Task: estimate the DFT-r2SCAN result for Fe₄GaY₄ in C2/m.
Answer: volume dependence of the magnetic moment, ∂ln m/∂ln V 0.91 and bulk modulus 65.5 GPa

Task: estimate the DFT-r2SCAN result for Sc2CoB6 in Pbam.
Answer: volume dependence of the magnetic moment, ∂ln m/∂ln V 2.92 and bulk modulus 203 GPa

Task: estimate the DFT-r2SCAN result for AlB2-type B₂Gd.
Answer: volume dependence of the magnetic moment, ∂ln m/∂ln V -0.02 and bulk modulus 149 GPa

Task: estimate the r²SCAN+U result for O₂₂V₉ in P2₁/m.
Answer: volume dependence of the magnetic moment, ∂ln m/∂ln V -0.02 and bulk modulus 61.8 GPa